Simulation summary

BBiS4Sn (P21)
functional: r²SCAN+rVV10 and r²SCAN
remark: signs depend on the cell's orientation
piezoelectric matrix element d34 (strain-charge form): -3.8 pC/N
piezoelectric matrix element d36 (strain-charge form): -1.0 pC/N

Ag2La2O2SSe (P4mm)
functional: r²SCAN
remark: signs depend on the cell's orientation
piezoelectric matrix element d15 (strain-charge form): 6.2 pC/N
piezoelectric matrix element d31 (strain-charge form): 0.2 pC/N
piezoelectric matrix element d33 (strain-charge form): 0.4 pC/N

Mg2FeTeO6 (P1)
functional: r²SCAN+U and HSE06
remark: signs depend on the cell's orientation
piezoelectric matrix element d31 (strain-charge form): -1.0 pC/N
piezoelectric matrix element d32 (strain-charge form): 0.3 pC/N
piezoelectric matrix element d33 (strain-charge form): 0.2 pC/N
piezoelectric matrix element d34 (strain-charge form): -1.8 pC/N
piezoelectric matrix element d35 (strain-charge form): -1.4 pC/N
piezoelectric matrix element d36 (strain-charge form): 1.4 pC/N

chalcopyrite zinc silicon nitride
functional: r²SCAN
remark: signs depend on the cell's orientation
piezoelectric matrix element d14 (strain-charge form): 2.4 pC/N
piezoelectric matrix element d36 (strain-charge form): 1.8 pC/N

As4BaSr2 (Fdd2)
functional: r²SCAN+rVV10 and r²SCAN
remark: signs depend on the cell's orientation
piezoelectric matrix element d15 (strain-charge form): -7.4 pC/N
piezoelectric matrix element d24 (strain-charge form): 6.5 pC/N
piezoelectric matrix element d31 (strain-charge form): 0.3 pC/N
piezoelectric matrix element d32 (strain-charge form): 2.0 pC/N
piezoelectric matrix element d33 (strain-charge form): -6.5 pC/N

SrTi2O5 (C2)
functional: r²SCAN
remark: signs depend on the cell's orientation
piezoelectric matrix element d34 (strain-charge form): 5.5 pC/N
piezoelectric matrix element d36 (strain-charge form): 3.0 pC/N

Y2MgSnO6 (R3)
functional: r²SCAN
remark: signs depend on the cell's orientation
piezoelectric matrix element d11 (strain-charge form): -0.1 pC/N
piezoelectric matrix element d14 (strain-charge form): 0.8 pC/N
piezoelectric matrix element d15 (strain-charge form): 4.1 pC/N
piezoelectric matrix element d22 (strain-charge form): -0.4 pC/N
piezoelectric matrix element d31 (strain-charge form): -0.7 pC/N
piezoelectric matrix element d33 (strain-charge form): 13.0 pC/N

BeCdS2 (I-42d)
functional: r²SCAN
remark: signs depend on the cell's orientation
piezoelectric matrix element d14 (strain-charge form): 3.6 pC/N
piezoelectric matrix element d36 (strain-charge form): 3.8 pC/N

BiMg2RhO6 (R3)
functional: r²SCAN
remark: signs depend on the cell's orientation
piezoelectric matrix element d11 (strain-charge form): 1.1 pC/N
piezoelectric matrix element d14 (strain-charge form): 1.4 pC/N
piezoelectric matrix element d15 (strain-charge form): 1.0 pC/N
piezoelectric matrix element d22 (strain-charge form): -0.2 pC/N
piezoelectric matrix element d31 (strain-charge form): 0.9 pC/N
piezoelectric matrix element d33 (strain-charge form): 0.8 pC/N

AlCuGeSe4 (I-4)
functional: r²SCAN
remark: signs depend on the cell's orientation
piezoelectric matrix element d14 (strain-charge form): 1.3 pC/N
piezoelectric matrix element d15 (strain-charge form): 1.4 pC/N
piezoelectric matrix element d31 (strain-charge form): 0.5 pC/N
piezoelectric matrix element d36 (strain-charge form): 2.3 pC/N

Sr2MgBiP (Cmc21)
functional: r²SCAN+rVV10 and r²SCAN
remark: signs depend on the cell's orientation
piezoelectric matrix element d15 (strain-charge form): -5.0 pC/N
piezoelectric matrix element d24 (strain-charge form): -12.3 pC/N
piezoelectric matrix element d31 (strain-charge form): 0.6 pC/N
piezoelectric matrix element d32 (strain-charge form): -9.7 pC/N
piezoelectric matrix element d33 (strain-charge form): 12.6 pC/N

Au2BaSe4Sn (C2221)
functional: r²SCAN+rVV10 and r²SCAN
remark: signs depend on the cell's orientation
piezoelectric matrix element d14 (strain-charge form): 5.9 pC/N
piezoelectric matrix element d25 (strain-charge form): 3.2 pC/N
piezoelectric matrix element d36 (strain-charge form): -4.2 pC/N